DFT results

formula, space group, functional, result
BaMg2Al2, I4/mmm, r2SCAN, DOS at the Fermi level 0.46 per eV per atom
TbPtSi (terbium platinum silicide), "Pnma, #62", r2SCAN, 400–700 nm absorption cross section per volume of a sphere in water in the small-particle limit 18 μm²/μm³; 700–1350 nm absorption cross section per volume of a sphere in water in the small-particle limit 7.7 μm²/μm³